Calculated properties

Formula & Symmetry & Case & Method & Result \\
\hline
tetragonal Ba2 O6 Pb1 Zr1 & P4/mmm, no. 123 & - & SevenNet-0 (machine-learned potential) & G$_H$ 69.14 GPa; Hill Young's modulus E$_H$ 173.8 GPa; Poisson's ratio ν$_H$ in the Hill approximation 0.257; longitudinal wave speed c$_L$ in a polycrystal 5.503 km/s; transverse acoustic velocity v$_T$ in polycrystalline form 3.149 km/s; Debye temperature Θ$_D$ from the average sound velocity 413.9 K \\
K2ReBr6 & Fm-3m & on the lattice of K2ReCl6 & r2SCAN & G$_H$ 17.35 GPa; Hill Young's modulus E$_H$ 46.16 GPa; stiffness matrix element C11 60.43 GPa; stiffness matrix element C12 37.64 GPa; stiffness matrix element C44 23.01 GPa; maximum site-projected spin moment 2.461 μB \\
tetragonal Nd1 O5 Pb1 V2 & P4/mmm, no. 123 & - & PET-OMat-S (machine-learned potential) & G$_H$ 36.89 GPa; Hill Young's modulus E$_H$ 99.97 GPa; stiffness matrix element C11 198.4 GPa; stiffness matrix element C12 155.0 GPa; stiffness matrix element C13 69.79 GPa; stiffness matrix element C33 125.1 GPa \\
Al6N5P & P3m1 & - & PET-MAD-S 1.6 (machine-learned potential) & G$_H$ 90.89 GPa; Hill Young's modulus E$_H$ 230.0 GPa; stiffness matrix element C11 274.9 GPa; stiffness matrix element C12 103.6 GPa; stiffness matrix element C13 97.26 GPa; stiffness matrix element C33 328.1 GPa \\
romarchite (SnO) & - & - & rev-vdW-DF2 & G$_H$ 24.37 GPa; Hill Young's modulus E$_H$ 60.58 GPa; stiffness matrix element C11 93.53 GPa; stiffness matrix element C12 83.70 GPa; stiffness matrix element C13 14.22 GPa \\
trigonal ordered ZnSe$_{0.5}$Te$_{0.5}$ & P3m1, no. 156 & - & Stillinger-Weber (force field) & G$_H$ 32.72 GPa; Hill Young's modulus E$_H$ 86.14 GPa; stiffness matrix element C11 132.3 GPa; stiffness matrix element C12 63.29 GPa; stiffness matrix element C13 49.15 GPa; stiffness matrix element C33 118.8 GPa \\
hexagonal Nb1 P1 & P$\bar{6}$m2, no. 187 & - & PET-MAD-S 1.6 (machine-learned potential) & G$_H$ 112.7 GPa; Hill Young's modulus E$_H$ 276.7 GPa; ΔE (vs. I41md phase) -7.01 meV atom⁻¹; Poisson's ratio ν$_H$ in the Hill approximation 0.227; longitudinal wave speed c$_L$ in a polycrystal 7.041 km/s; transverse acoustic velocity v$_T$ in polycrystalline form 4.184 km/s \\
wurtzite AlP & P6$_3$mc, no. 186 & - & GFN1-xTB (tight binding) & G$_H$ 36.84 GPa; Hill Young's modulus E$_H$ 93.62 GPa; stiffness matrix element C11 122.1 GPa; stiffness matrix element C12 47.78 GPa; stiffness matrix element C13 33.20 GPa; stiffness matrix element C33 139.7 GPa \\